DFT results

YScAlN3 (Imm2) | DFT (r2SCAN) (remark: doubtful) | average electron effective mass 0.33 m_0
Al3PAs2 (P3m1) | AM05 | average electron effective mass 0.32 m_0
BaSrZr2O6 (P4/mmm), +2% biaxial strain in the (001) plane | DFT (PBEsol) | average electron effective mass 0.50 m_0
Bi1 S1 Sb1 Te2 (R3m) | DFT (LDA) (remark: doubtful: the gap is so narrow that the bands may be inverted) | average electron effective mass 0.18 m_0
brookite titanium(IV) oxide (Pbca) | GFN1-xTB (tight binding) (remark: doubtful) | average electron effective mass 2.81 m_0; vs experiment: TiO2 (anatase, I41/amd): electron mass = 1 m_e (smallest effective mass, slightly oxygen-deficient)
SrSb2O6 (P-31m), on the lattice of SrBi2O6 | DFT (PBE) | average electron effective mass 0.37 m_0
Mo1 S4 Se4 W3 (P3m1), biaxially strained by -1% in the (0001) plane | DFT (PBEsol) | average electron effective mass 0.50 m_0
Na1 Sb1 Te2 (R-3m), +2.4% [0001] uniaxial strain | DFT (LDA) | average electron effective mass 0.13 m_0
gallium monophosphide, biaxially strained by -2% in the (110) plane | PW91 | average electron effective mass 0.38 m_0; vs experiment: GaP (F-43m): electron mass = 0.25 m_e (n-type, cyclotron mass, B along [100], pulsed-field cyclotron resonance)
Al5 N8 Y3 (Cmm2) | DFT (LDA) | average electron effective mass 0.41 m_0
Y2ScIn3N6 (C2), +0.8% uniaxial strain along [001] | DFT (r2SCAN) | average electron effective mass 0.19 m_0
Al2 As1 Ga1 P2 (Cm) | DFT (PBE) | average electron effective mass 0.26 m_0